Calculated properties

Sr3Be2O5 (P2_1/c, no. 14) | r2SCAN | density of states effective mass for electrons: 0.46 m_e | CB effective density of states at 300 K: 7.8e+18 cm^-3 | energy separation between the two lowest conduction bands: 0.59 eV | effective hole mass: 3.0 m_e | effective hole mass for density of states calculations: 3.7 m_e | valence band effective density of states N_v at 300 K: 1.8e+20 cm^-3
RaPuF6 (R-3m, no. 166) | r2SCAN | density of states effective mass for electrons: 19 m_e | CB effective density of states at 300 K: 2.1e+21 cm^-3 | ΔE to next CB (same spin): 0.55 eV | absolute energy difference between the majority- and minority-spin conduction band edges: 0.96 eV | effective hole mass: 41 m_e | effective hole mass for density of states calculations: 15 m_e
Ni5ZrO4(BO3)2 (Pmc21) | r²SCAN+U | density of states effective mass for electrons: 2.9 m_e | CB effective density of states at 300 K: 1.2e+20 cm^-3 | ΔE to next CB (same spin): 0.00 eV | absolute energy difference between the majority- and minority-spin conduction band edges: 0.06 eV | effective hole mass: 3.6 m_e | effective hole mass for density of states calculations: 5.4 m_e
C12H10CuN6S2 (C2/c) | r²SCAN+rVV10 | density of states effective mass for electrons: 16 m_e | CB effective density of states at 300 K: 1.6e+21 cm^-3 | ΔE to next CB (same spin): 1.05 eV | effective hole mass: 2.1 m_e | effective hole mass for density of states calculations: 4.3 m_e | valence band effective density of states N_v at 300 K: 2.2e+20 cm^-3
NaLaBr4 (P2/c, no. 13) | r²SCAN+rVV10 | density of states effective mass for electrons: 31 m_e | CB effective density of states at 300 K: 4.3e+21 cm^-3 | energy separation between the two lowest conduction bands: 0.00 eV | effective hole mass: 4.0 m_e | effective hole mass for density of states calculations: 8.2 m_e | valence band effective density of states N_v at 300 K: 5.9e+20 cm^-3
Ba2AsP (Cm, no. 8) | r²SCAN+rVV10 | density of states effective mass for electrons: 1.1 m_e | CB effective density of states at 300 K: 2.8e+19 cm^-3 | energy separation between the two lowest conduction bands: 0.43 eV | effective hole mass: 0.30 m_e | effective hole mass for density of states calculations: 0.39 m_e | valence band effective density of states N_v at 300 K: 6.1e+18 cm^-3
CdZnO2 (P-4m2, no. 115) | r2SCAN | density of states effective mass for electrons: 0.099 m_e | CB effective density of states at 300 K: 7.8e+17 cm^-3 | effective hole mass: 1.4 m_e | effective hole mass for density of states calculations: 2.5 m_e | valence band effective density of states N_v at 300 K: 1e+20 cm^-3 | energy separation between the two highest valence bands: 0.00 eV
KBaRhO3 (C2/m) | r2SCAN | density of states effective mass for electrons: 14 m_e | CB effective density of states at 300 K: 1.3e+21 cm^-3 | ΔE to next CB (same spin): 0.00 eV | effective hole mass: 1.9 m_e | effective hole mass for density of states calculations: 7.5 m_e | valence band effective density of states N_v at 300 K: 5.1e+20 cm^-3
AlBr3 (P2_1/c, no. 14) | r²SCAN+rVV10 | density of states effective mass for electrons: 0.41 m_e | CB effective density of states at 300 K: 6.5e+18 cm^-3 | energy separation between the two lowest conduction bands: 0.44 eV | effective hole mass: 3.9 m_e | effective hole mass for density of states calculations: 6.2 m_e | valence band effective density of states N_v at 300 K: 3.9e+20 cm^-3
Na2LiCrCl6 (R3, no. 146) | r²SCAN+U | density of states effective mass for electrons: 6.2 m_e | CB effective density of states at 300 K: 3.8e+20 cm^-3 | ΔE to next CB (same spin): 0.02 eV | absolute energy difference between the majority- and minority-spin conduction band edges: 1.39 eV | effective hole mass: 6.6 m_e | effective hole mass for density of states calculations: 7.0 m_e
C18H24N2O10S2 (P-1, no. 2) | r²SCAN+rVV10 | density of states effective mass for electrons: 5.2 m_e | CB effective density of states at 300 K: 3e+20 cm^-3 | energy separation between the two lowest conduction bands: 0.84 eV | effective hole mass: 11 m_e | effective hole mass for density of states calculations: 7.5 m_e | valence band effective density of states N_v at 300 K: 5.1e+20 cm^-3
KBiMgS3 (P2_1/m, no. 11) | r²SCAN+rVV10 | density of states effective mass for electrons: 1.5 m_e | CB effective density of states at 300 K: 4.7e+19 cm^-3 | energy separation between the two lowest conduction bands: 0.55 eV | effective hole mass: 1.9 m_e | effective hole mass for density of states calculations: 6.5 m_e | valence band effective density of states N_v at 300 K: 4.1e+20 cm^-3
Ag3PO4 (Pmn2_1, no. 31) | r2SCAN | density of states effective mass for electrons: 0.48 m_e | CB effective density of states at 300 K: 8.3e+18 cm^-3 | energy separation between the two lowest conduction bands: 2.49 eV | effective hole mass: 2.6 m_e | effective hole mass for density of states calculations: 8.4 m_e | valence band effective density of states N_v at 300 K: 6.1e+20 cm^-3
Na4OsO5 (I4, no. 79) | r2SCAN | density of states effective mass for electrons: 3.5 m_e | CB effective density of states at 300 K: 1.7e+20 cm^-3 | ΔE to next CB (same spin): 0.34 eV | absolute energy difference between the majority- and minority-spin conduction band edges: 0.60 eV | effective hole mass: 5.0 m_e | effective hole mass for density of states calculations: 4.3 m_e
La2Pa2O7 (Fd-3m, no. 227) | r2SCAN | density of states effective mass for electrons: 36 m_e | CB effective density of states at 300 K: 5.4e+21 cm^-3 | energy separation between the two lowest conduction bands: 0.00 eV | effective hole mass: 2.2 m_e | effective hole mass for density of states calculations: 2.1 m_e | valence band effective density of states N_v at 300 K: 7.7e+19 cm^-3
KTaO3 (Pm-3m, no. 221) | r2SCAN | density of states effective mass for electrons: 1.8 m_e | CB effective density of states at 300 K: 6e+19 cm^-3 | energy separation between the two lowest conduction bands: 0.00 eV | effective hole mass: 2.0 m_e | effective hole mass for density of states calculations: 7.6 m_e | valence band effective density of states N_v at 300 K: 5.3e+20 cm^-3
C2H4CdN8O2 (P-1, no. 2) | r²SCAN+rVV10 | density of states effective mass for electrons: 6.7 m_e | CB effective density of states at 300 K: 4.3e+20 cm^-3 | energy separation between the two lowest conduction bands: 0.04 eV | effective hole mass: 3.2 m_e | effective hole mass for density of states calculations: 3.7 m_e | valence band effective density of states N_v at 300 K: 1.8e+20 cm^-3
SrBiPaO2 (I4mm) | r2SCAN | density of states effective mass for electrons: 5.5 m_e | CB effective density of states at 300 K: 3.2e+20 cm^-3 | energy separation between the two lowest conduction bands: 0.10 eV | effective hole mass: 0.43 m_e | effective hole mass for density of states calculations: 2.6 m_e | valence band effective density of states N_v at 300 K: 1e+20 cm^-3
KCe2NbO6 (C2/m) | r²SCAN+U | density of states effective mass for electrons: 6.6 m_e | CB effective density of states at 300 K: 4.3e+20 cm^-3 | ΔE to next CB (same spin): 0.07 eV | effective hole mass for density of states calculations: 28 m_e | valence band effective density of states N_v at 300 K: 3.8e+21 cm^-3 | energy offset ΔE to the next same-spin valence band: 0.14 eV
K3GdCl6 (R-3, no. 148) | r²SCAN+rVV10 | density of states effective mass for electrons: 28 m_e | CB effective density of states at 300 K: 3.7e+21 cm^-3 | ΔE to next CB (same spin): 0.06 eV | absolute energy difference between the majority- and minority-spin conduction band edges: 1.19 eV | effective hole mass: 4.4 m_e | effective hole mass for density of states calculations: 2.6 m_e
Ba3NpS6 (R-3c, no. 167) | r²SCAN+rVV10 | density of states effective mass for electrons: 9.3 m_e | CB effective density of states at 300 K: 7.1e+20 cm^-3 | ΔE to next CB (same spin): 0.00 eV | effective hole mass: 1.2 m_e | effective hole mass for density of states calculations: 2.5 m_e | valence band effective density of states N_v at 300 K: 9.9e+19 cm^-3
Sr3Te2Se (P-3m1, no. 164) | r²SCAN+rVV10 | density of states effective mass for electrons: 0.94 m_e | CB effective density of states at 300 K: 2.3e+19 cm^-3 | energy separation between the two lowest conduction bands: 1.40 eV | effective hole mass: 0.67 m_e | effective hole mass for density of states calculations: 1.1 m_e | valence band effective density of states N_v at 300 K: 2.8e+19 cm^-3
Rb2PO3F (Pnma, no. 62) | r2SCAN | density of states effective mass for electrons: 0.49 m_e | CB effective density of states at 300 K: 8.5e+18 cm^-3 | energy separation between the two lowest conduction bands: 1.43 eV | effective hole mass: 5.7 m_e | effective hole mass for density of states calculations: 6.9 m_e | valence band effective density of states N_v at 300 K: 4.5e+20 cm^-3
Ca2VO4Cl (Pbcm) | r2SCAN | density of states effective mass for electrons: 6.2 m_e | CB effective density of states at 300 K: 3.9e+20 cm^-3 | energy separation between the two lowest conduction bands: 0.00 eV | effective hole mass: 2.2 m_e | effective hole mass for density of states calculations: 7.2 m_e | valence band effective density of states N_v at 300 K: 4.9e+20 cm^-3
TiSb3(PO4)6 (R3, no. 146) | r²SCAN+U | density of states effective mass for electrons: 2.8 m_e | CB effective density of states at 300 K: 1.2e+20 cm^-3 | ΔE to next CB (same spin): 0.15 eV | effective hole mass: 7.0 m_e | effective hole mass for density of states calculations: 5.6 m_e | valence band effective density of states N_v at 300 K: 3.3e+20 cm^-3
Rb2YBiS4 (P2/m) | r²SCAN+rVV10 | density of states effective mass for electrons: 0.59 m_e | CB effective density of states at 300 K: 1.1e+19 cm^-3 | energy separation between the two lowest conduction bands: 0.42 eV | effective hole mass: 0.80 m_e | effective hole mass for density of states calculations: 1.4 m_e | valence band effective density of states N_v at 300 K: 4e+19 cm^-3
Ba6ZnCo5Si6O24 (P1, no. 1) | r²SCAN+U | density of states effective mass for electrons: 0.55 m_e | CB effective density of states at 300 K: 1e+19 cm^-3 | ΔE to next CB (same spin): 0.15 eV | absolute energy difference between the majority- and minority-spin conduction band edges: 0.00 eV | effective hole mass for density of states calculations: 15 m_e | valence band effective density of states N_v at 300 K: 1.4e+21 cm^-3
Cs4V2S7 (C2/m, no. 12) | r²SCAN+rVV10 | density of states effective mass for electrons: 2.8 m_e | CB effective density of states at 300 K: 1.2e+20 cm^-3 | energy separation between the two lowest conduction bands: 0.00 eV | effective hole mass: 0.92 m_e | effective hole mass for density of states calculations: 1.4 m_e | valence band effective density of states N_v at 300 K: 4.1e+19 cm^-3
Sr2Zn2Sb3 (C2/m, no. 12) | r²SCAN+rVV10 | density of states effective mass for electrons: 0.64 m_e | CB effective density of states at 300 K: 1.3e+19 cm^-3 | energy separation between the two lowest conduction bands: 0.07 eV | effective hole mass: 0.32 m_e | effective hole mass for density of states calculations: 0.80 m_e | valence band effective density of states N_v at 300 K: 1.8e+19 cm^-3
Na2Mn2CrO6 (C2, no. 5) | r²SCAN+U | density of states effective mass for electrons: 5.0 m_e | CB effective density of states at 300 K: 2.8e+20 cm^-3 | ΔE to next CB (same spin): 0.35 eV | absolute energy difference between the majority- and minority-spin conduction band edges: 0.17 eV | effective hole mass: 16 m_e | effective hole mass for density of states calculations: 9.2 m_e
Cu2ZnO4 (Fd-3m, no. 227) | r2SCAN | density of states effective mass for electrons: 1.2 m_e | CB effective density of states at 300 K: 3.2e+19 cm^-3 | ΔE to next CB (same spin): 0.00 eV | absolute energy difference between the majority- and minority-spin conduction band edges: 3.38 eV | effective hole mass: 3.4 m_e | effective hole mass for density of states calculations: 3.6 m_e
BaRu2O6 (Pbam) | r2SCAN | density of states effective mass for electrons: 5.5 m_e | CB effective density of states at 300 K: 3.2e+20 cm^-3 | ΔE to next CB (same spin): 0.00 eV | effective hole mass: 2.1 m_e | effective hole mass for density of states calculations: 3.3 m_e | valence band effective density of states N_v at 300 K: 1.5e+20 cm^-3